Simulation summary

* Ca2CrAs3 [P-1]: r²SCAN (remark: without LO-TO splitting) highest zone-center phonon frequency 372 cm⁻¹
* orthorhombic C2N2Te [No. 64]: PET-OMAD-S+D3(BJ) (machine-learned potential) volume 20.5 Å³ per atom
* ST12 silicon: SevenNet-0 (machine-learned potential) bulk modulus 47 GPa [measured: Si (Fd-3m): bulk modulus 98.8 GPa (isothermal)]
* monoclinic HfPtS2Se2 [No. 8]: rVV10 lowest optical phonon at the zone centre (negative if imaginary) 58.46 cm⁻¹